Computed values

Formula & System & Method & Remark & Passivation reaction energy (negative if exothermic) exchanging atoms with fcc Al and hcp Hf (Fermi level at mid-gap of amorphous InGaZnO4) [eV] \\
\hline
oxygen vacancy with 2 adjacent Hf replaced by 2 Al near the interface between amorphous HfO$_2$ and amorphous InGaZnO$_4$ & within non-crystalline HfO$_2$, 0.0 Å from interface no. 1 & HSE06 hybrid DFT & one site in one model; includes a wider rearrangement of the stack; a lower structure may be missing; a hybrid's energy for a metal is a doubtful reference; not checked against measurements & 7.11 \\